First-principles data

| Compound | Symmetry | System | Theory | Remark | Result |
|---|---|---|---|---|---|
| MoRuAl | I4mm | zinc-on-aluminum substitution (Zn_{Al}), on 1 of 9 sublattice sites | HSE12s | - | D(E) averaged from about 0.4 eV below to about 0.4 eV above E_F 0.421 states/eV per atom |
| SrMg6In6 | C2/m | neutral interstitial indium (In_{i}), supercell of 26 atoms | HSE | - | D(E) averaged from about 0.4 eV below to about 0.4 eV above E_F 0.309 states/eV per atom |
| TaMo3S7Se | P3m1 | chlorine-on-selenium substitution (Cl_{Se}), on 1 of 4 sublattice sites | HSE06+D3(BJ) | doubtful: the cell isn't fully relaxed | substitutional energy 0.71 eV |
| TaRh3 | P63/mmc | (0001) surface, t_film = 6.6 Å | GGA-PBEsol | - | WF 5.10 eV |
| CsLiSeO4 | F-43m | - | r²SCAN | - | cell volume per atom 19.2 Å³/atom |
| SnGe2Si4 | P1 | antimony-on-germanium substitution (Sb_{Ge}) (site 3 of 4), on 1 of 8 sublattice sites | optB88-vdW | - | D(E) averaged from about 0.4 eV below to about 0.4 eV above E_F 0.217 states/eV per atom |
| Sr8Sb5S | I-4 | neutral interstitial strontium (Sr_{i}), supercell of 28 atoms | r²SCAN | - | D(E) averaged from about 0.4 eV below to about 0.4 eV above E_F 0.003 states/eV per atom |
| Ti2TaGe6 | C222 | - | GGA-PBEsol | without LO-TO splitting | highest phonon wavenumber at q = 0 (without LO–TO splitting) 288 cm-1 |
| orthorhombic In2W3O12 | - | (100) surface, t_film = 13.5 Å | optB86b-vdW | - | CBM depth below vacuum 4.37 eV |
| HfWRuC | P-6m2 | neutral C vacancy, 32-atom cell, from the pure elements | vdW-DF-C09 | doubtful: it includes the strain energy of another functional's geometry | defect formation energy 2.05 eV |
| W3Se2Te4 | P-6m2 | bromine-on-selenium substitution (Br_{Se}), on 1 of 8 sublattice sites | MS-B86bl | doubtful: it includes the strain energy of another functional's geometry | substitutional energy 1.78 eV |
| Ti2NbRuAl4 | Pmmm | - | r²SCAN | - | D(E) averaged from about 0.4 eV below to about 0.4 eV above E_F 0.605 states/eV per atom |